Formula & Symmetry & System & Theory & Remark & Result \\
\hline
MnP-type PdGe & - & - & revPBE & doubtful: it includes the strain energy of another functional's geometry & formation energy -0.4 eV per atom \\
ordered Hf$_{0.5}$Zr$_{0.5}$C & P$\bar{6}$m2 & - & PET-MAD-S 1.6 (machine-learned potential) & - & formation energy -0.9 eV per atom \\
GaS & - & two-dimensional structure, 2L, θ = 180°, S atop S & HSEsol & - & electron affinity 3.7 eV \\
Ta2W2CN & P2/m & - & PET-MAD-S 1.6 (machine-learned potential) & - & formation energy -0.5 eV per atom \\